Simulation summary

r2SCAN+rVV10 gives Cs3RbK2H6 [C2/m, no. 12] an electron mass 18° off the [10−1] direction of 0.72 m_0 and a me* perpendicular to that axis of 0.46 m_0.

r2SCAN+rVV10 gives C12H30I4N2 [C2/m, no. 12] an effective mass of electrons at an angle of 2° to the crystallographic a axis of 3.3 m_0 and an electron effective mass along b of 28 m_0.